First-principles data

- aqueous Si–H bond cleavage in Si(OH)₃-H by H2O with the assistance of NH₃, 3 additional explicit H₂O, etchant at 1 mol L⁻¹, associative reaction path: r2SCAN-D4/SMD//B3LYP-D4 (remark: this method missed its lab check) ΔG‡ at 25 °C (maximum rise in G from the reactants or any prior minimum) 63.0 kJ/mol, decadic logarithm of the Eyring–Polanyi rate per bond in s⁻¹ at 25 °C with etchant at 1 mol dm⁻³ 1.8
- H2O adsorbed on Ru(10-15) precovered with 1.2 chd per nm², 1.69 nm² cell, chd: 1,3-cyclohexadiene: r2SCAN+rVV10//rev-vdW-DF2 (remark: the same calculation in rev-vdW-DF2 missed its lab check on clean surfaces) surface binding energy of the adsorbate, Eb (negative if bound) -0.79 eV
- AlCp(CH₃CH(CH₂)CH₃)2(ad) → Al(CH₃CH(CH₂)CH₃)2(ad) + Cp(ad) on RhAl(110) (Al/Rh-terminated): harmonic transition-state theory on optB88-vdW//rev-vdW-DF2 (remark: the same calculation in rev-vdW-DF2 missed its lab check on barriers; an adsorbate's ring lies on the surface, and has nearly left its metal; no saddle was found on the path) base-10 logarithm of the forward reaction rate constant in s⁻¹ at 200 °C 12.9, base-10 logarithm of the forward reaction rate constant in s⁻¹ at 300 °C 13.0, base-10 logarithm of the forward reaction rate constant in s⁻¹ at 400 °C 13.0
- hydroxylated bixbyite-type In₂O₃(111), 3.4 bridging OH/nm², etch step HBr(g) → Br (held as an anion, near the surface but with no covalent bond to it) + H (on 1 O) (HBr splitting its H-Br bond, starting over In and O), periodic slab with a lateral area of 1.78 nm²: r2SCAN+rVV10 (remark: not checked against measurements; no saddle was found) activation energy barrier with the start of the path taken as zero 0.00 eV
- MoCl₅ on an aminated monoclinic HfO₂(001) slab with 3.8 bridging NH₂ and 3.8 bridging OH per nm², associative (non-dissociative) adsorption at 0.95 nm⁻²: r2SCAN+rVV10 (remark: partly dissociated, with a bond stretched by over 18%; the surface is metastable, as it has a lower form) surface deformation energy 2.22 eV, E_def(adsorbate) 3.37 eV, interaction energy of the strained adsorbate and surface in the distortion/interaction analysis -7.56 eV, change in nonlocal dispersion energy on adsorption -0.74 eV, ΔZPE of adsorption 0.04 eV, highest-frequency harmonic mode of the adsorbate 420 cm^-1
- cubic Si [Fd3̄m, #227], As_i at the Lomer dislocation, Burgers vector 1/2⟨110⟩, line along ⟨110⟩, glide plane (001), core structure: 5/7 ring, one defect per 15.4 Å of line: r2SCAN (remark: the crystal between the cell's cores is strongly sheared) nearest-neighbour distance of As in the bulk, charge state 0 2.26 Å, Löwdin charge of As in the bulk, charge state 0 -0.04 e, Hirshfeld magnetic moment of As in the bulk in charge state 0 0.35 μB, relaxation volume in the bulk, charge state 0 19.9 Å³
- bare Si0.5Ge0.5(100), with buckled dimers (p(2×2)), C atom (in C8H13Pt; bonded to 3 H and Pt; C-Pt 2.06 Å) of reacted Pt(MeCp)Me3 (split into C8H13Pt (on Ge and Si) and CH3 (on Si)), coverage 0.82 per nm²: PBEsol ΔSCF on r2SCAN+rVV10 geometries (remark: its lab check passed, but had no case like this; one random arrangement of the alloy; other products may be lower) EB(C 1s) (adsorbate-free surface E_vac = 0, calibrated to one experimental line) 289.00 eV
- α-cristobalite SiO₂(101) with a single-silanol surface concentration of 4.9 × 10¹⁴ cm⁻², reaction O-GeMe3* + H → O-GeMe2* + CH4 (ligand's removal by a hydrogen atom; following O-H* + GeMe4 → O-GeMe3* + CH4; the grafted Ge is bonded to one O of the surface), periodic cell with a 1.63 nm² cross section: HSE06-D3(BJ)//r2SCAN+rVV10 calculated thin-slab band gap including surface states before the reaction 6.81 eV, highest occupied level of the slab relative to the vacuum level before the reaction -7.92 eV, E_LUMO − E_vac of the slab before reaction -1.11 eV, calculated thin-slab band gap including surface states at the transition state 2.24 eV, calculated E_LUMO − E_HOMO of the thin slab after the step (surface states counted, any volatile product removed) 2.58 eV, slab HOMO energy vs. vacuum after reaction (any gas-phase product removed) -5.72 eV
- Co_6 cluster on the clean m-ZrO₂(1̄11) surface, lowest-lying isomer found, unreacted with the support: HSE06+D3(BJ)//r2SCAN+rVV10 (remark: the same calculation in r2SCAN+rVV10 missed its lab check) binding energy per atom relative to free atoms (positive = bound) 2.50 eV, fragmentation energy into adsorbed clusters of 4 and 2 atoms 1.41 eV
- amorphous In-Ga-Zn oxide (In:Ga:Zn = 1:3:2), O atom (bonded to 2 Ga and 2 Zn; to 2 Ga and 1 Zn without the defect; 3.92 Å from the defect) at an O vacancy holding two H (charge +2; as one H on metal and a hydroxyl; the missing O was bonded to 2 Ga and 2 Zn; nearest metals Zn at 1.5 Å, Ga at 1.9 Å, Zn at 2.2 Å, Ga at 2.3 Å and Ga at 3.3 Å): HSE06 on r2SCAN geometries (remark: such values missed their lab check; a learned potential made the glass) ¹⁷O quadrupolar coupling constant C_Q 2.49 MHz
- TiAl [P4/mmm], L10 structure, in compression along [100], other stresses relaxed: r2SCAN (remark: run without spin, though a magnetic state lies lower at the highest stress) ΔV/V0 at a compressive strain of 0.8% -0.3 %, ΔV/V0 at a compressive strain of 2% -0.6 %, ΔV/V0 at a compressive strain of 4% -1.1 %, ΔV/V0 at a compressive strain of 6% -1.6 %, ΔV/V0 at a compressive strain of 8% -2.1 %, ΔV/V0 at a compressive strain of 10% -2.4 %
- Si vacancy near the interface of SiO₂ on the polar faces of 4H-SiC (model 3), 0.6 Å into 4H-SiC from interface 1, the Si face (0001) against SiO₂, site bonded to 3 C + 1 O: HISS (remark: one site in one model; a metastable level in HSE06; the defect moves or rebonds away from this site; includes a wider rearrangement of the stack; the same calculation in HSE06 missed its lab check) defect level (0/-1) above EV of 4H-SiC 2.83 eV